| Formula | Theory | Remark | Result |
|---|---|---|---|
| gas-phase reaction AlH(CH3)I → AlHI + CH3 | CCSD(T)//PBE0-D3(BJ) | not checked against measurements | enthalpy change for the reaction at 298 K 338.5 kJ mol⁻¹ |
| gas-phase ligand exchange between WO2Cl2 and AlI3 to form WO2ClI and AlClI2 | CCSD(T)//ωB97X-D3(BJ) | not checked against measurements | molar reaction enthalpy Δ_rH at T = 298 K -9.0 kJ mol⁻¹ |
| gas-phase reaction SiH3Me + HF → SiH2MeF + H2 | ωB97M(2)//PBE0-D3(BJ) | - | ΔH(298 K) of reaction -122.1 kJ mol⁻¹ |
| the gas-phase reaction WCp2H2 + HF → WCp2HF + H2 | PBE0-D3(BJ) | - | ΔH(298 K) of reaction -4.3 kJ mol⁻¹; ΔS_rxn at 298 K and 1 bar -19 J/(mol K) |